## Zr₂MoSb (P4/mmm, #123)
r²SCAN results
atomic volume: 20.4 A^3/atom

## Ga2Al6P6BiSb (Cm)
r²SCAN results
atomic volume: 22.7 A^3/atom